Calculated properties

Q: What does r2SCAN meta-GGA give for ScHf2Co2 [P4/mbm]?
A: The dNN(Hf–Co) is 2.68 angstrom and the dNN(Sc–Co) is 2.86 angstrom.

Task: estimate the r2SCAN meta-GGA result for LaPd2Ag [Pmmn].
Answer: dNN(Pd–Ag) 2.78 angstrom and dNN(La–Pd) 3.07 angstrom

Task: estimate the r²SCAN+rVV10 result for SrMnSb2 [P4/nmm, no. 129].
Answer: dNN(Mn–Sb) 2.75 angstrom, nearest-neighbour Sb–Sb distance 3.11 angstrom and dNN(Sr–Sb) 3.42 angstrom

Task: estimate the r2SCAN meta-GGA result for Fe4SnSb12 [Im-3, no. 204].
Answer: dNN(Fe–Sb) 2.59 angstrom and dNN(Sn–Sb) 3.43 angstrom

Task: estimate the r2SCAN meta-GGA result for Au6SiBi2 [Fm-3m, no. 225].
Answer: dNN(Au–Si) 2.46 angstrom and dNN(Au–Bi) 3.20 angstrom

Task: estimate the r2SCAN meta-GGA result for Li3PaPu3S8 [R-3m, no. 166].
Answer: dNN(Pa–S) 2.70 angstrom, dNN(Li–S) 2.77 angstrom and dNN(Pu–S) 2.79 angstrom

Task: estimate the r2SCAN meta-GGA result for Cu5O2(SeO3)2Cl2 [P21/c, no. 14].
Answer: dNN(Se–O) 1.69 angstrom, dNN(Cu–O) 1.92 angstrom and dNN(Cu–Cl) 2.26 angstrom

Q: What does r2SCAN meta-GGA give for FrPdF3 [Pm-3m, no. 221]?
A: The dNN(Pd–F) is 2.21 angstrom and the dNN(Fr–F) is 3.12 angstrom.

Task: estimate the r2SCAN meta-GGA result for BaCaTa2O7 [Immm, no. 71].
Answer: dNN(Ta–O) 1.86 angstrom, dNN(Ca–O) 2.44 angstrom and dNN(Ba–O) 2.70 angstrom

Task: estimate the r2SCAN meta-GGA result for La2MgRh4Ge3 [P-4m2, no. 115].
Answer: dNN(Rh–Ge) 2.48 angstrom, dNN(Mg–Rh) 2.59 angstrom and dNN(La–Rh) 3.20 angstrom

Q: What does r²SCAN+rVV10 give for BaAgInBi2 [I-4m2]?
A: The dNN(Ag–Bi) is 3.00 angstrom, the dNN(In–Bi) is 3.00 angstrom and the dNN(Ba–Bi) is 3.71 angstrom.

Task: estimate the r2SCAN meta-GGA result for Ca3Ag2Zn [P4/mmm, no. 123].
Answer: dNN(Ca–Zn) 3.16 angstrom and dNN(Ca–Ag) 3.19 angstrom